The band of the twist of SiH2 bonded to N and O (one mode per cell) at the reacting site after the step O-SiMe3* + SiH2(NEt2)2 → O-SiH2(NEt2)* + SiMe3(NEt2) (earlier: SiMe3(NMe2) binds at O-H and loses NMe2 as HNMe2) on α-cristobalite SiO₂(101) slab bearing 4.9 single silanols (≡Si-OH) per square nanometer of surface (A_cell = 1.6 nm²) was studied in DFT-PBEsol (remark: not checked against measurements; the product may have lower forms; rough, from few k-points), where its infrared intensity (per cell, summed over both in-plane directions) equals 32 km/mol. Within r²SCAN+rVV10, the band of the rock of CH3 bonded to Si (the 2nd highest in wavenumber of 3 such; one mode per cell) at the reacting site before the step O-H* + O-SiMe2(NMe2)* → (O)2SiMe2* + HNMe2 (earlier: SiMe2(NMe2)2 binds at O-H and loses NMe2 as HNMe2) on amorphous InGaZnO4 with 6.9 OH per nm² (1.2 nm² cell) (remark: not checked against measurements; one small patch, and a learned potential made the glass) is found to have an infrared intensity (per cell, field normal to the surface) of 0.2 km/mol.